Simulation summary

ordered Sc<sub>0.4</sub>In<sub>0.4</sub>Al<sub>0.2</sub>N (No. 8)
functional: PBEsol
formation enthalpy: -0.93 eV per atom

ordered Sn<sub>0.1</sub>Si<sub>0.4</sub>Ge<sub>0.5</sub> (No. 82)
functional: AM05
remark: doubtful
CBM effective mass: 0.27 m_e

rhombohedral B4C (R-3m)
functional: rVV10
V/N: 7.4 Å³ per atom

SiO2 (P6422)
functional: PBE
CBM effective mass: 0.52 m_e
measured: SiO2 (amorphous): electron mass = 0.5 m_e (film, tunnelling effective mass, thermally grown thin oxide, Fowler-Nordheim tunnelling)